Calculated properties

DD-RSH-CAM gives the oxygen interstitial (O_i) in indium antimonide-I a shortest O–Sb bond length, q = 0 of 1.90 Å.